Computed values

[r2SCAN ΔSCF on r2SCAN+rVV10 geometries] bare monoclinic-phase HfO2 (001) substrate, surface O atom (bonded to 2 Hf, and to Ga of the adsorbate; 0.3 Å below the adsorbate-free surface's top heavy atom) beside intact adsorbed GaMe3, adsorption density 0.95 nm⁻² (remark: its lab check passed, but had no case like this; the surface is metastable, as it has a lower form): binding energy E_b of the oxygen 1s level with respect to the vacuum level of the surface without adsorbates (calibrated to one measured line) = 535.55 eV, O 1s core-level shift with respect to the substrate line = -0.50 eV, initial-state term of ΔE_B(O 1s) relative to the substrate line = -0.43 eV, O 1s final-state shift vs. the substrate line = -0.07 eV